Calculated properties

At the LAK on r2SCAN geometries level, an O atom (bonded to 4 Zn; 2.78 Å from the defect) at an O vacancy holding two H (charge 0; as two H on metals; the missing O was bonded to 4 Zn; nearest metals Zn at 1.6 Å, Zn at 2.1 Å, Zn at 2.1 Å, Zn at 2.7 Å and Zn at 3.5 Å) in amorphous Ga-Zn oxide (Ga:Zn = 1:5) (remark: such values missed their lab check; a learned potential made the glass; includes a lasting rearrangement of the glass) shows a ¹⁷O quadrupolar coupling constant C_Q of -1.13 MHz.

At the DFT-r2SCAN level, an O atom (bonded to 1 In and 2 Ga at 1.83 to 2.18 Å) in amorphous mixed oxide of indium, gallium and zinc in the atomic proportions 1:4:1 (undefected host, quenched structure no. 6) (remark: such values missed their lab check; a learned potential made the glass) shows a ¹⁷O quadrupolar coupling constant C_Q of -4.84 MHz and an EFG tensor asymmetry of 0.58.

At the HSE06 on r2SCAN geometries level, an O atom (bonded to 1 Ga and 2 Zn; 2.95 Å from the defect) at an O vacancy (charge 0; the missing O was bonded to 1 Ga and 2 Zn; nearest metals Ga at 1.5 Å, Zn at 1.6 Å, Zn at 1.7 Å, Zn at 3.5 Å and Zn at 3.6 Å) in Ga-Zn-O in the amorphous phase (Ga:Zn at. ratio 1:1) (remark: such values missed their lab check; a learned potential made the glass) shows a ¹⁷O quadrupolar coupling constant C_Q of 5.58 MHz.

According to DFT-r2SCAN, an O atom (bonded to 4 In; 3.89 Å from the defect) at two interstitial H from a split H2 (charge 0; as one H on metal and a hydroxyl; the metals nearest to either H are In at 1.8 Å, In at 2.6 Å, In at 2.6 Å, In at 2.6 Å and In at 2.7 Å) in amorphous mixed oxide of indium, gallium and zinc in the atomic proportions 4:1:1 (remark: such values missed their lab check; a learned potential made the glass; the sign means little, as η is near 1) has a ¹⁷O quadrupolar coupling constant C_Q of -1.30 MHz and an EFG tensor asymmetry of 0.91.

At the DFT-r2SCAN level, an O atom (bonded to 3 Ga at 1.87 to 2.15 Å) in In-Ga-O in the amorphous phase (In:Ga at. ratio 1:2) (undefected host, quenched structure no. 7) (remark: such values missed their lab check; a learned potential made the glass) shows a ¹⁷O quadrupolar coupling constant C_Q of 4.40 MHz and an EFG tensor asymmetry of 0.89.

According to HSE06 on r2SCAN geometries, an O atom (bonded to 3 Ga; 3.86 Å from the defect) at interstitial H (charge +1; as a hydroxyl; nearest metals In at 2.5 Å, Ga at 2.6 Å, In at 2.6 Å, Ga at 2.8 Å and In at 2.8 Å) in amorphous In-Ga oxide (In:Ga = 2:1) (remark: such values missed their lab check; a learned potential made the glass; the sign means little, as η is near 1) has a ¹⁷O quadrupolar coupling constant C_Q of 2.45 MHz.

At the DFT-r2SCAN level, an O atom (bonded to 1 In and 3 Zn; 3.80 Å from the defect) at an O vacancy (charge 0; the missing O was bonded to 2 In and 1 Zn; nearest metals In at 2.0 Å, In at 2.1 Å, Zn at 2.6 Å, Zn at 2.8 Å and Zn at 3.4 Å) in In-Zn-O in the amorphous phase (In:Zn at. ratio 1:3) (remark: such values missed their lab check; a learned potential made the glass; it may ionize in a larger cell) shows a ¹⁷O quadrupolar coupling constant C_Q of 2.93 MHz and an EFG tensor asymmetry of 0.64.

According to DFT-r2SCAN, an O atom (bonded to 2 In and 2 Ga; 2.84 Å from the defect) at an O vacancy holding one H (charge +1; as H on metal; the missing O was bonded to 1 In and 2 Ga; nearest metals Ga at 1.9 Å, In at 2.1 Å, Ga at 2.4 Å, Zn at 2.8 Å and In at 3.6 Å) in amorphous mixed oxide of indium, gallium and zinc in the atomic proportions 1:2:1 (remark: such values missed their lab check; a learned potential made the glass) has a ¹⁷O quadrupolar coupling constant C_Q of -2.32 MHz and an EFG tensor asymmetry of 0.56.

According to HSE06 on r2SCAN geometries, an O atom (bonded to 3 In and 1 Ga at 1.85 to 2.26 Å) in In-Ga-O in the amorphous phase (In:Ga at. ratio 3:1) (undefected host, quenched structure no. 8) (remark: such values missed their lab check; a learned potential made the glass) has a ¹⁷O quadrupolar coupling constant C_Q of -3.08 MHz.

According to DFT-r2SCAN, an O atom (bonded to 1 In and 3 Zn; 3.50 Å from the defect) at an O vacancy holding two H (charge +2; as one H on metal and a hydroxyl; the missing O was bonded to 1 In and 3 Zn; nearest metals Zn at 1.9 Å, Zn at 2.0 Å, In at 2.2 Å, Zn at 2.2 Å and Zn at 2.8 Å) in amorphous In-Zn oxide (In:Zn = 1:2) (remark: such values missed their lab check; a learned potential made the glass) has a ¹⁷O quadrupolar coupling constant C_Q of 1.66 MHz and an EFG tensor asymmetry of 0.14.

According to LAK on r2SCAN geometries, an O atom (bonded to 2 In and 1 Ga; 3.74 Å from the defect) at an O vacancy with one H 4.6 Å away (charge +1; as H on metal; the missing O was bonded to 1 In and 3 Zn; the metals nearest to the vacant site are Zn at 1.9 Å, Zn at 2.3 Å, In at 2.6 Å, Zn at 2.9 Å and Ga at 3.2 Å) in InGaZnO4 quenched into the amorphous state at 270 K ps⁻¹ (remark: such values missed their lab check; a learned potential made the glass; includes a lasting rearrangement of the glass) has a ¹⁷O quadrupolar coupling constant C_Q of 3.94 MHz.

According to HSE06 on r2SCAN geometries, an O atom (bonded to 3 Ga; 1.54 Å from the defect) at interstitial H (charge -1; as a hydroxyl; nearest metals Ga at 2.3 Å, Ga at 2.6 Å, In at 2.6 Å, Ga at 2.7 Å and In at 2.7 Å) in In-Ga-O in the amorphous phase (In:Ga at. ratio 1:1) (remark: such values missed their lab check; a learned potential made the glass; metals trap two of the electrons, and in HSE06 such forms are almost never as stable as charge +1; includes a lasting rearrangement of the glass) has a ¹⁷O quadrupolar coupling constant C_Q of 4.77 MHz.

At the HSE06 on r2SCAN geometries level, an O atom (bonded to 2 In, 1 Ga and 2 Zn; 3.34 Å from the defect) at an O vacancy (charge +2; the missing O was bonded to 2 In and 1 Zn; nearest metals In at 2.3 Å, In at 2.5 Å, Zn at 2.8 Å, Ga at 2.9 Å and Ga at 3.0 Å) in amorphous In-Ga-Zn oxide (In:Ga:Zn = 2:1:3) (remark: such values missed their lab check; a learned potential made the glass) shows a ¹⁷O quadrupolar coupling constant C_Q of 3.58 MHz.

According to DFT-r2SCAN, an O atom (bonded to 2 Ga and 1 Zn at 1.82 to 1.98 Å) in Ga-Zn-O in the amorphous phase (Ga:Zn at. ratio 5:1) (undefected host, quenched structure no. 3) (remark: such values missed their lab check; a learned potential made the glass) has a ¹⁷O quadrupolar coupling constant C_Q of 6.05 MHz and an EFG tensor asymmetry of 0.53.

According to HSE06 on r2SCAN geometries, an O atom (bonded to 3 In and 1 Ga; 3.41 Å from the defect) at an O vacancy holding one H (charge +1; as H on metal; the missing O was bonded to 3 In; nearest metals In at 2.0 Å, In at 2.5 Å, In at 3.2 Å, In at 3.3 Å and Ga at 3.5 Å) in amorphous In-Ga-Zn oxide (In:Ga:Zn = 3:2:1) (remark: such values missed their lab check; a learned potential made the glass; the sign means little, as η is near 1) has a ¹⁷O quadrupolar coupling constant C_Q of 3.14 MHz.

At the HSE06 on r2SCAN geometries level, an O atom (neighbours Ga at 1.81 Å (which has 4 O), Zn at 1.90 Å (4 O), Zn at 1.97 Å (4 O); 2.46 Å from the defect) at an O vacancy (charge 0; the missing O was bonded to 2 Ga and 2 Zn; nearest metals Ga at 1.5 Å, Zn at 1.6 Å, Zn at 2.3 Å, Ga at 2.7 Å and Ga at 3.5 Å) in amorphous mixed oxide of indium, gallium and zinc in the atomic proportions 1:3:6 (remark: such values missed their lab check; a learned potential made the glass) shows a ¹⁷O quadrupolar coupling constant C_Q of 5.03 MHz and an EFG tensor asymmetry of 0.73.

At the LAK on r2SCAN geometries level, an O atom (bonded to 4 In; 3.41 Å from the defect) at an O vacancy (charge +2; the missing O was bonded to 4 In; nearest metals In at 2.3 Å, In at 2.5 Å, In at 2.5 Å, In at 2.7 Å and In at 3.7 Å) in amorphous In2O3 (remark: such values missed their lab check; a learned potential made the glass) shows a ¹⁷O quadrupolar coupling constant C_Q of 1.89 MHz.

According to HSE06 on r2SCAN geometries, an O atom (bonded to 3 In and 1 Zn; 3.30 Å from the defect) at an O vacancy holding one H (charge -1; as H on metal; the missing O was bonded to 3 In; nearest metals In at 1.8 Å, In at 2.1 Å, In at 2.7 Å, In at 3.5 Å and In at 3.6 Å) in amorphous In-Zn oxide (In:Zn = 2:1) (remark: such values missed their lab check; a learned potential made the glass; it may ionize in a larger cell; metals trap two of the electrons, and in HSE06 such forms are almost never as stable as charge +1) has a ¹⁷O quadrupolar coupling constant C_Q of 1.99 MHz.

According to HSE06 on r2SCAN geometries, an O atom (bonded to 2 In and 1 Ga; 3.95 Å from the defect) at an O vacancy (charge 0; the missing O was bonded to 1 In and 2 Ga; nearest metals Ga at 1.4 Å, In at 1.7 Å, Ga at 2.6 Å, Ga at 3.5 Å and Ga at 3.5 Å) in In-Ga-O in the amorphous phase (In:Ga at. ratio 1:5) (remark: such values missed their lab check; a learned potential made the glass; includes a lasting rearrangement of the glass) has a ¹⁷O quadrupolar coupling constant C_Q of 5.43 MHz.

According to HSE06 on r2SCAN geometries, an O atom (bonded to 1 Ga and 2 Zn; 2.67 Å from the defect) at an O vacancy holding one H (charge -1; as H on metal; the missing O was bonded to 1 Ga and 2 Zn; nearest metals Zn at 1.4 Å, Ga at 1.6 Å, Zn at 2.3 Å, Zn at 3.2 Å and Zn at 3.3 Å) in Ga-Zn-O in the amorphous phase (Ga:Zn at. ratio 1:2) (remark: such values missed their lab check; a learned potential made the glass; metals trap two of the electrons, and in HSE06 such forms are almost never as stable as charge +1) has a ¹⁷O quadrupolar coupling constant C_Q of 5.05 MHz.

At the HSE06 on r2SCAN geometries level, an O atom (bonded to 3 Ga; 2.63 Å from the defect) at an O vacancy holding one H (charge -1; as H on metal; the missing O was bonded to 2 Ga and 2 Zn; nearest metals Ga at 1.8 Å, Zn at 2.1 Å, Zn at 2.1 Å, Ga at 2.4 Å and Ga at 3.3 Å) in Ga-Zn-O in the amorphous phase (Ga:Zn at. ratio 2:1) (remark: such values missed their lab check; a learned potential made the glass; metals trap two of the electrons; includes a lasting rearrangement of the glass) shows a ¹⁷O quadrupolar coupling constant C_Q of 6.25 MHz.

At the HSE06 on r2SCAN geometries level, an O atom (bonded to 1 In and 3 Zn at 1.97 to 2.10 Å) in In-Zn-O in the amorphous phase (In:Zn at. ratio 1:5) (undefected host, quenched structure no. 6) (remark: such values missed their lab check; a learned potential made the glass) shows a ¹⁷O quadrupolar coupling constant C_Q of 2.68 MHz.

According to DFT-r2SCAN, an O atom (bonded to 2 In and 2 Zn; 3.17 Å from the defect) at an O vacancy (charge +2; the missing O was bonded to 2 In and 1 Zn; nearest metals Zn at 2.3 Å, In at 2.3 Å, In at 2.5 Å, Zn at 3.0 Å and Zn at 3.1 Å) in In-Zn-O in the amorphous phase (In:Zn at. ratio 5:1) (remark: such values missed their lab check; a learned potential made the glass; the sign means little, as η is near 1) has a ¹⁷O quadrupolar coupling constant C_Q of -1.03 MHz and an EFG tensor asymmetry of 0.99.

At the HSE06 on r2SCAN geometries level, an O atom (bonded to 2 In, 1 Ga and 1 Zn at 1.83 to 2.29 Å) in amorphous mixed oxide of indium, gallium and zinc in the atomic proportions 1:1:2 (undefected host, quenched structure no. 8) (remark: such values missed their lab check; a learned potential made the glass) shows a ¹⁷O quadrupolar coupling constant C_Q of 2.59 MHz.